Simulation summary

the reaction SiCl3OH* → SiCl2OH* + Cl* on Si-terminated Mo3Si(110) precovered with 11.8 O per nm², 1.35 nm² cell / r2SCAN+rVV10//rev-vdW-DF2 (remark: the same calculation in rev-vdW-DF2 missed its lab check on clean surfaces' barriers; the surface itself rearranges; the layer rearranges into a lower form than its reference; the layer has a lower arrangement that the search missed) / activation barrier for the back reaction starting from separately adsorbed products: 1.26 eV
the reaction SiH4* → SiH3* + H* on Ru(10-15) precovered with 1.8 acac per nm², 1.69 nm² cell, acac: acetylacetonate / RPBE//rev-vdW-DF2 / activation barrier for the back reaction starting from separately adsorbed products: 0.21 eV / transition-state energy referenced to the vapor-phase reactant: -2.03 eV
the reaction HCOOH* → HCO* + OH* on Rh(111) precovered with 1.9 (Cp) per nm², 1.57 nm² cell / r2SCAN+rVV10//rev-vdW-DF2 (remark: the same calculation in rev-vdW-DF2 missed its lab check on clean surfaces' barriers; the slab's lower magnetic state isn't used) / activation barrier for the back reaction starting from separately adsorbed products: 0.53 eV